Calculated properties

Crystal & Space group & Method & Result \\
\hline
LaYMn2Si2 & P4mm & DFT (r2SCAN) & EFG tensor eigenvalue V$_{zz}$ for Mn -0.27 ×10²¹ V/m²; manganese electric field gradient (EFG) asymmetry parameter 0.84; size of the Mn NMR quadrupolar coupling C$_{Q}$ 2.16 MHz; highest pure quadrupole resonance frequency of manganese 0.587 MHz \\
CaO$_{6}$RuTi & P$\bar{3}$, trigonal & DFT (r2SCAN) & EFG tensor eigenvalue V$_{zz}$ for Ti 1.84 ×10²¹ V/m²; titanium electric field gradient (EFG) asymmetry parameter 0.00; size of the Ti NMR quadrupolar coupling C$_{Q}$ 11.0 MHz; highest pure quadrupole resonance frequency of titanium 2.36 MHz; EFG tensor eigenvalue V$_{zz}$ for Ru -1.80 ×10²¹ V/m²; ruthenium electric field gradient (EFG) asymmetry parameter 0.00 \\
Mg$_{2}$Te$_{3}$ & C2/c, monoclinic & r²SCAN+rVV10 & EFG tensor eigenvalue V$_{zz}$ for Mg 0.86 ×10²¹ V/m²; magnesium electric field gradient (EFG) asymmetry parameter 0.48; size of the Mg NMR quadrupolar coupling C$_{Q}$ 4.15 MHz; highest pure quadrupole resonance frequency of magnesium 1.20 MHz \\
Cu$_{2}$InS$_{2}$Se & Cc, monoclinic & DFT (r2SCAN) & EFG tensor eigenvalue V$_{zz}$ for In 4.24 ×10²¹ V/m²; indium electric field gradient (EFG) asymmetry parameter 1; size of the In NMR quadrupolar coupling C$_{Q}$ 79.1 MHz; highest pure quadrupole resonance frequency of indium 12.1 MHz; EFG tensor eigenvalue V$_{zz}$ for Se -11.3 ×10²¹ V/m²; selenium electric field gradient (EFG) asymmetry parameter 0.40 \\
FMgNa$_{2}$O$_{4}$P & Pbcn, orthorhombic & DFT (r2SCAN) & EFG tensor eigenvalue V$_{zz}$ for Mg 0.35 ×10²¹ V/m²; magnesium electric field gradient (EFG) asymmetry parameter 0.80; size of the Mg NMR quadrupolar coupling C$_{Q}$ 1.68 MHz; highest pure quadrupole resonance frequency of magnesium 0.458 MHz; EFG tensor eigenvalue V$_{zz}$ for P -1.65 ×10²¹ V/m²; phosphorus electric field gradient (EFG) asymmetry parameter 0.40 \\
Ca$_{3}$Rh$_{7}$Zn$_{2}$ & R$\bar{3}$m, rhombohedral & DFT (r2SCAN) & EFG tensor eigenvalue V$_{zz}$ for Zn -8.07 ×10²¹ V/m²; zinc electric field gradient (EFG) asymmetry parameter 0.00; size of the Zn NMR quadrupolar coupling C$_{Q}$ 23.8 MHz; highest pure quadrupole resonance frequency of zinc 7.14 MHz \\
CCe$_{2}$ClN$_{3}$ & Cmmm, orthorhombic & DFT (r2SCAN) & EFG tensor eigenvalue V$_{zz}$ for C -4.00 ×10²¹ V/m²; carbon electric field gradient (EFG) asymmetry parameter 0.05; EFG tensor eigenvalue V$_{zz}$ for Cl 1.32 ×10²¹ V/m²; chlorine electric field gradient (EFG) asymmetry parameter 0.15; size of the Cl NMR quadrupolar coupling C$_{Q}$ 2.62 MHz; highest pure quadrupole resonance frequency of chlorine 1.31 MHz \\
F$_{6}$Rb$_{2}$Si & Fm$\bar{3}$m, cubic & DFT (r2SCAN) & EFG tensor eigenvalue V$_{zz}$ for Rb 0.00 ×10²¹ V/m²; EFG tensor eigenvalue V$_{zz}$ for Si 0.00 ×10²¹ V/m²; EFG tensor eigenvalue V$_{zz}$ for F 10.9 ×10²¹ V/m²; fluorine electric field gradient (EFG) asymmetry parameter 0.00 \\
chalconatronite (Na$_{2}$Cu(CO$_{3}$)$_{2}$·3H$_{2}$O) & - & r²SCAN+U+rVV10 & EFG tensor eigenvalue V$_{zz}$ for Cu -16.4 ×10²¹ V/m²; copper electric field gradient (EFG) asymmetry parameter 0.17; size of the Cu NMR quadrupolar coupling C$_{Q}$ 87.5 MHz; highest pure quadrupole resonance frequency of copper 43.9 MHz \\
Tl3CoCl6 & Cmc21 & r²SCAN+U+rVV10 & EFG tensor eigenvalue V$_{zz}$ for Co -0.96 ×10²¹ V/m²; cobalt electric field gradient (EFG) asymmetry parameter 0.15; size of the Co NMR quadrupolar coupling C$_{Q}$ 9.73 MHz; highest pure quadrupole resonance frequency of cobalt 2.08 MHz \\
Cl$_{8}$RbTaTl$_{2}$ & P2/m, monoclinic & r²SCAN+rVV10 & EFG tensor eigenvalue V$_{zz}$ for Ta -10.9 ×10²¹ V/m²; tantalum electric field gradient (EFG) asymmetry parameter 0.21; size of the Ta NMR quadrupolar coupling C$_{Q}$ 836 MHz; highest pure quadrupole resonance frequency of tantalum 178 MHz \\
VRhPdAu & P4mm & DFT (r2SCAN) & EFG tensor eigenvalue V$_{zz}$ for V 1.19 ×10²¹ V/m²; vanadium electric field gradient (EFG) asymmetry parameter 0.00; size of the V NMR quadrupolar coupling C$_{Q}$ 1.49 MHz; highest pure quadrupole resonance frequency of vanadium 0.320 MHz; EFG tensor eigenvalue V$_{zz}$ for Rh 4.18 ×10²¹ V/m²; rhodium electric field gradient (EFG) asymmetry parameter 0.00 \\
Ni$_{3}$S$_{2}$ & P$\bar{4}$2$_{1}$m, tetragonal & DFT (r2SCAN) & EFG tensor eigenvalue V$_{zz}$ for S -2.88 ×10²¹ V/m²; sulfur electric field gradient (EFG) asymmetry parameter 0.53; size of the S NMR quadrupolar coupling C$_{Q}$ 4.83 MHz; highest pure quadrupole resonance frequency of sulfur 2.53 MHz \\
CuIn$_{2}$Mg$_{6}$ & P$\bar{6}$2m, hexagonal & DFT (r2SCAN) & EFG tensor eigenvalue V$_{zz}$ for Cu 1.57 ×10²¹ V/m²; copper electric field gradient (EFG) asymmetry parameter 0.00; size of the Cu NMR quadrupolar coupling C$_{Q}$ 8.34 MHz; highest pure quadrupole resonance frequency of copper 4.17 MHz; EFG tensor eigenvalue V$_{zz}$ for In 12.1 ×10²¹ V/m²; indium electric field gradient (EFG) asymmetry parameter 0.00 \\
Br$_{6}$SeTl$_{2}$ & P2$_{1}$/c, monoclinic & r²SCAN+rVV10 & EFG tensor eigenvalue V$_{zz}$ for Tl 4.25 ×10²¹ V/m²; thallium electric field gradient (EFG) asymmetry parameter 0.34; EFG tensor eigenvalue V$_{zz}$ for Se 0.49 ×10²¹ V/m²; selenium electric field gradient (EFG) asymmetry parameter 0.28 \\
C$_{7}$H$_{7}$NO$_{6}$Zn & C2/c, monoclinic & r²SCAN+rVV10 & EFG tensor eigenvalue V$_{zz}$ for N -7.31 ×10²¹ V/m²; nitrogen electric field gradient (EFG) asymmetry parameter 0.21; size of the N NMR quadrupolar coupling C$_{Q}$ 3.61 MHz; highest pure quadrupole resonance frequency of nitrogen 2.90 MHz; EFG tensor eigenvalue V$_{zz}$ for Zn 6.09 ×10²¹ V/m²; zinc electric field gradient (EFG) asymmetry parameter 0.68 \\
LaNbSi$_{3}$ & P6$_{3}$/mmc, hexagonal & DFT (r2SCAN) & EFG tensor eigenvalue V$_{zz}$ for La 0.97 ×10²¹ V/m²; lanthanum electric field gradient (EFG) asymmetry parameter 0.00; size of the La NMR quadrupolar coupling C$_{Q}$ 4.81 MHz; highest pure quadrupole resonance frequency of lanthanum 1.03 MHz; EFG tensor eigenvalue V$_{zz}$ for Nb -5.51 ×10²¹ V/m²; niobium electric field gradient (EFG) asymmetry parameter 0.00 \\
CaIn3Sn & Cmcm & DFT (r2SCAN) & EFG tensor eigenvalue V$_{zz}$ for Ca 0.86 ×10²¹ V/m²; calcium electric field gradient (EFG) asymmetry parameter 0.53; size of the Ca NMR quadrupolar coupling C$_{Q}$ 0.846 MHz; highest pure quadrupole resonance frequency of calcium 0.176 MHz; EFG tensor eigenvalue V$_{zz}$ for Sn -7.07 ×10²¹ V/m²; tin electric field gradient (EFG) asymmetry parameter 0.05 \\
C14H10N2O4W & C2/c & r²SCAN+rVV10 & EFG tensor eigenvalue V$_{zz}$ for N -5.96 ×10²¹ V/m²; nitrogen electric field gradient (EFG) asymmetry parameter 0.14; size of the N NMR quadrupolar coupling C$_{Q}$ 2.94 MHz; highest pure quadrupole resonance frequency of nitrogen 2.31 MHz; EFG tensor eigenvalue V$_{zz}$ for W -20.3 ×10²¹ V/m²; tungsten electric field gradient (EFG) asymmetry parameter 0.02 \\
Au$_{3}$BaSb & Cmcm, orthorhombic & r²SCAN+rVV10 & EFG tensor eigenvalue V$_{zz}$ for Ba 2.01 ×10²¹ V/m²; barium electric field gradient (EFG) asymmetry parameter 0.01; size of the Ba NMR quadrupolar coupling C$_{Q}$ 11.5 MHz; highest pure quadrupole resonance frequency of barium 5.74 MHz; EFG tensor eigenvalue V$_{zz}$ for Sb -2.39 ×10²¹ V/m²; antimony electric field gradient (EFG) asymmetry parameter 0.58 \\
ThSiO4 & I41/amd & DFT (r2SCAN) & EFG tensor eigenvalue V$_{zz}$ for Th -12.3 ×10²¹ V/m²; thorium electric field gradient (EFG) asymmetry parameter 0.00; size of the Th NMR quadrupolar coupling C$_{Q}$ 926 MHz; highest pure quadrupole resonance frequency of thorium 278 MHz; EFG tensor eigenvalue V$_{zz}$ for Si -1.87 ×10²¹ V/m²; silicon electric field gradient (EFG) asymmetry parameter 0.00 \\
F$_{4}$Fe & P2$_{1}$/c, monoclinic & r²SCAN+U+rVV10 & EFG tensor eigenvalue V$_{zz}$ for Fe -3.44 ×10²¹ V/m²; iron electric field gradient (EFG) asymmetry parameter 0.14 \\
Ge$_{2}$Sn$_{2}$Sr & P$\bar{3}$m1, trigonal & DFT (r2SCAN) & EFG tensor eigenvalue V$_{zz}$ for Ge -6.17 ×10²¹ V/m²; germanium electric field gradient (EFG) asymmetry parameter 0.00; size of the Ge NMR quadrupolar coupling C$_{Q}$ 29.3 MHz; highest pure quadrupole resonance frequency of germanium 4.88 MHz \\
Au$_{4}$Ga$_{3}$Sn & Pmm2, orthorhombic & DFT (r2SCAN) & EFG tensor eigenvalue V$_{zz}$ for Sn -6.65 ×10²¹ V/m²; tin electric field gradient (EFG) asymmetry parameter 0.31 \\